Formula, Space group, System, Theory, Remark, Result
Ag2MgS4Si, #82, "Li substituting for Mg, defect formation energy minimized over growth conditions", r²SCAN with HSE06 band edges, -, ΔEf(q = +1) with the Fermi energy at the VBM 1.34 eV; ΔEf(q = 0) with the Fermi energy at the VBM 0.86 eV; ΔEf(q = -1) with the Fermi energy at the VBM 1.12 eV
InLaO4Sr, #29, "Li substituting for Sr, defect formation energy minimized over growth conditions", r²SCAN with HSE06 band edges, further charges may be stable, ΔEf(q = +1) with the Fermi energy at the VBM 1.86 eV; ΔEf(q = 0) with the Fermi energy at the VBM 2.04 eV; ΔEf(q = -1) with the Fermi energy at the VBM 2.97 eV
AlGa3O6, #148, "N substituting for O, 18f site at (0.0, 0.3, 0.38), most favorable growth conditions for the defect", r²SCAN with HSE06 band edges, further charges may be stable, ΔEf(q = +3) with the Fermi energy at the VBM -1.05 eV; ΔEf(q = +2) with the Fermi energy at the VBM 0.03 eV; ΔEf(q = +1) with the Fermi energy at the VBM 1.37 eV; ΔEf(q = 0) with the Fermi energy at the VBM 2.77 eV; ΔEf(q = -1) with the Fermi energy at the VBM 5.15 eV
clinoenstatite (MgSiO3), P21/c, "interstitial Mg, in the growth that favours it most", r²SCAN with HSE06 band edges, further charges may be stable, ΔEf(q = +2) with the Fermi energy at the VBM -5.36 eV; ΔEf(q = +1) with the Fermi energy at the VBM 0.31 eV; ΔEf(q = 0) with the Fermi energy at the VBM 5.07 eV
AsPSnZn, #24, "H interstitial, defect formation energy minimized over growth conditions", r²SCAN with HSE06 band edges, -, ΔEf(q = +1) with the Fermi energy at the VBM 0.86 eV; ΔEf(q = -1) with the Fermi energy at the VBM 2.83 eV
PtIn6Ge2O9, Fm-3m, "Ge vacancy, in the growth that favours it most", r²SCAN with HSE06 band edges, further charges may be stable, ΔEf(q = +2) with the Fermi energy at the VBM 7.37 eV; ΔEf(q = 0) with the Fermi energy at the VBM 7.92 eV; ΔEf(q = -2) with the Fermi energy at the VBM 8.86 eV; ΔEf(q = -3) with the Fermi energy at the VBM 8.99 eV; ΔEf(q = -4) with the Fermi energy at the VBM 10.02 eV
AgCu2SbS4, I-42m, "F on S's site, in the growth that favours it most", r²SCAN with HSE06 band edges, -, ΔEf(q = -1) with the Fermi energy at the VBM 1.49 eV
O6Sc2Te, #136, "O self-interstitial, defect formation energy minimized over growth conditions", r²SCAN with HSE06 band edges, further charges may be stable, ΔEf(q = 0) with the Fermi energy at the VBM 2.92 eV; ΔEf(q = -1) with the Fermi energy at the VBM 5.67 eV; ΔEf(q = -2) with the Fermi energy at the VBM 7.88 eV
MoSSe, #164, "S vacancy, defect formation energy minimized over growth conditions", r²SCAN+rVV10 with HSE06 band edges, -, ΔEf(q = 0) with the Fermi energy at the VBM 1.87 eV; ΔEf(q = -1) with the Fermi energy at the VBM 2.82 eV
CdP2Sn chalcopyrite, -, "Sm substituting for Cd, defect formation energy minimized over growth conditions", r²SCAN+rVV10 with HSE06 band edges, further charges may be stable, ΔEf(q = +1) with the Fermi energy at the VBM 1.01 eV; ΔEf(q = 0) with the Fermi energy at the VBM 2.20 eV
As4BeCdSn2, #82, "Cd-on-Sn antisite defect, 2b position, fractional coordinates 0, 0, 0.5, optimal growth conditions for forming the defect", r²SCAN+rVV10 with HSE06 band edges, further charges may be stable, ΔEf(q = -1) with the Fermi energy at the VBM 1.34 eV; ΔEf(q = -2) with the Fermi energy at the VBM 1.48 eV
DyNaSe2, #166, "Na vacancy, defect formation energy minimized over growth conditions", r²SCAN+rVV10 with HSE06 band edges, further charges may be stable, ΔEf(q = +1) with the Fermi energy at the VBM 1.78 eV; ΔEf(q = 0) with the Fermi energy at the VBM 1.48 eV; ΔEf(q = -1) with the Fermi energy at the VBM 1.53 eV
monoclinic O2Zr, -, "Mo interstitial, defect formation energy minimized over growth conditions", r²SCAN with HSE06 band edges, further charges may be stable, ΔEf(q = 0) with the Fermi energy at the VBM 5.49 eV
AlF3, P4/nmm, "F vacancy, site 8j at 0.12 0.12 0.09, in the growth that favours it most", r²SCAN with HSE06 band edges, -, ΔEf(q = +1) with the Fermi energy at the VBM -5.39 eV; ΔEf(q = 0) with the Fermi energy at the VBM 2.16 eV; ΔEf(q = -1) with the Fermi energy at the VBM 9.88 eV
CaZn(CO3)2, R-3, "F on O's site, in the growth that favours it most", r²SCAN with HSE06 band edges, -, ΔEf(q = +1) with the Fermi energy at the VBM -0.97 eV; ΔEf(q = 0) with the Fermi energy at the VBM 2.79 eV; ΔEf(q = -1) with the Fermi energy at the VBM 6.64 eV
CdI2-type HfS2, -, "Li interstitial, defect formation energy minimized over growth conditions", r²SCAN+rVV10 with HSE06 band edges, -, ΔEf(q = +1) with the Fermi energy at the VBM -1.75 eV; ΔEf(q = 0) with the Fermi energy at the VBM 0.08 eV